{"formula": "Cu4MnSe4", "sg": "I-42m", "xc": "r2SCAN", "remark": "without scattering by electrons or spins; metallic, and in good metals electrons carry most of the heat; the lattice part leaves out scattering by electrons, so may be too high", "phononic thermal conductivity κ_ph parallel to the crystallographic a axis at 300 K from the BTE at the r2SCAN level [W/m-K]": 3.53, "lattice thermal cond. κ_latt ∥ b (T = 300 K, r2SCAN, Boltzmann eq.) [W/m-K]": 3.53, "κ_ph ∥ c (300 K, BTE, r2SCAN) [W/m-K]": 3.29, "r2SCAN-BTE orientationally averaged lattice thermal conductivity at 300 K in the isotopically pure limit [W/m-K]": 3.47, "maximum directional lattice thermal conductivity at 300 K from the Boltzmann transport equation with r2SCAN [W/m-K]": 3.53}
{"formula": "Rb2Mn3Te4", "sg": "Ibam", "xc": "r2SCAN", "remark": "without scattering by spins", "phononic thermal conductivity κ_ph parallel to the crystallographic a axis at 300 K from the BTE at the r2SCAN level [W/m-K]": 0.88, "lattice thermal cond. κ_latt ∥ b (T = 300 K, r2SCAN, Boltzmann eq.) [W/m-K]": 0.83, "κ_ph ∥ c (300 K, BTE, r2SCAN) [W/m-K]": 0.51, "r2SCAN-BTE orientationally averaged lattice thermal conductivity at 300 K in the isotopically pure limit [W/m-K]": 0.74, "maximum directional lattice thermal conductivity at 300 K from the Boltzmann transport equation with r2SCAN [W/m-K]": 0.88}
{"formula": "Y2SnTe4", "sg": "C2/m", "xc": "r²SCAN+rVV10", "phononic thermal conductivity κ_ph parallel to the crystallographic a axis at 300 K from the BTE at the r2SCAN level [W/m-K]": 0.94, "lattice thermal cond. κ_latt ∥ b (T = 300 K, r2SCAN, Boltzmann eq.) [W/m-K]": 1.45, "κ_ph ∥ c (300 K, BTE, r2SCAN) [W/m-K]": 1.01, "phonon mean free path at 50% cumulative lattice thermal conductivity at 300 K (BTE, r2SCAN) [nm]": 16.5, "r2SCAN-BTE orientationally averaged lattice thermal conductivity at 300 K in the isotopically pure limit [W/m-K]": 1.16, "fractional four-phonon contribution to the inverse lifetime of heat-carrying phonons at 300 K from Boltzmann transport theory at the r2SCAN level [%]": 8.6}
{"formula": "CdMg2Te3", "sg": "Cc", "xc": "r²SCAN+rVV10", "phononic thermal conductivity κ_ph parallel to the crystallographic a axis at 300 K from the BTE at the r2SCAN level [W/m-K]": 4.76, "lattice thermal cond. κ_latt ∥ b (T = 300 K, r2SCAN, Boltzmann eq.) [W/m-K]": 4.12, "κ_ph ∥ c (300 K, BTE, r2SCAN) [W/m-K]": 4.76, "phonon mean free path at 50% cumulative lattice thermal conductivity at 300 K (BTE, r2SCAN) [nm]": 155.1, "r2SCAN-BTE orientationally averaged lattice thermal conductivity at 300 K in the isotopically pure limit [W/m-K]": 4.54, "fractional four-phonon contribution to the inverse lifetime of heat-carrying phonons at 300 K from Boltzmann transport theory at the r2SCAN level [%]": 18.0}